{"compound": "c-silicon", "system": "defect pair of a carbon interstitial defect and a carbon interstitial defect, charge -1, spin 1/2, about Cs symmetry, nucleus: Si with 2 C at 1.78 to 1.86 Å and 3 Si at 2.32 to 2.48 Å, 1.86 Å from the atom with the most spin, mean of 2 alike", "method": "PBEsol on HSE06 geometries", "Voronoi spin population of the atom [electrons]": 0.021}
{"compound": "4H-silicon carbide", "space_group": "P63mc", "system": "iron incorporated on the silicon sublattice, 4H polytype, charge 0, spin 2, on the hexagonal site of Si, about Cs symmetry, nucleus: C with 3 Si at 1.87 to 1.90 Å and 1 Fe at 1.98 Å, 1.98 Å from the atom with the most spin, mean of 2 alike", "method": "r2SCAN on HSE06 geometries", "Voronoi spin population of the atom [electrons]": -0.025}
{"compound": "β-silicon nitride", "space_group": "P63/m", "system": "arsenic incorporated on the silicon sublattice, charge 0, spin 1/2, about Cs symmetry, nucleus: Si with 4 N at 1.68 to 1.73 Å, 3.02 Å from the atom with the most spin, mean of 2 alike", "method": "r2SCAN on HSE06 geometries", "remark": "this charge is never the stable one", "Voronoi spin population of the atom [electrons]": 0.022}
{"compound": "HfZrO4", "space_group": "Pc", "system": "Ga on Hf's site, polar orthorhombic phase, Hf and Zr in alternate (001) planes, charge 0, spin 1/2, about C1 symmetry, nucleus: Hf with 7 O at 2.03 to 2.28 Å, 3.77 Å from the atom with the most spin", "method": "DD-PBE0 on HSE06 geometries", "remark": "a lower, rearranged state exists", "Voronoi spin population of the atom [electrons]": -0.001}
{"compound": "monoclinic HfO2", "space_group": "P21/c", "system": "Mn on Hf's site, charge +1, spin 2, about C1 symmetry, nucleus: Mn with 6 O at 1.84 to 2.07 Å, part of the defect and with the most spin", "method": "DD-PBE0 on HSE06 geometries", "remark": "the ground state is unsure", "Voronoi spin population of the atom [electrons]": 3.005}
{"compound": "zincblende Si0.5Ge0.5", "system": "copper incorporated on the silicon sublattice, an ordered alloy, charge -2, spin 1/2, about Cs symmetry, nucleus: Si with 4 Ge at 2.40 to 2.41 Å, 6.12 Å from the atom with the most spin, mean of 2 alike", "method": "r2SCAN on HSE06 geometries", "Voronoi spin population of the atom [electrons]": 0.013}
{"compound": "zincblende gallium(III) arsenide", "space_group": "F-43m", "system": "gallium-on-arsenic antisite defect, charge -1, spin 1/2, about C3v symmetry, nucleus: Ga with 3 As at 2.45 to 2.46 Å and 1 Ga at 2.55 Å, 2.55 Å from the atom with the most spin", "method": "PBEsol on HSE06 geometries", "Voronoi spin population of the atom [electrons]": 0.170}
{"compound": "HfSiO4 (hafnium orthosilicate)", "space_group": "I41/amd", "system": "hafnium vacancy, charge +2, spin 1, about C2 symmetry, nucleus: Si with 4 O at 1.57 to 1.72 Å, 3.37 Å from the atom with the most spin, mean of 2 alike", "method": "r2SCAN on HSE06 geometries", "remark": "the state is in doubt", "Voronoi spin population of the atom [electrons]": 0.000}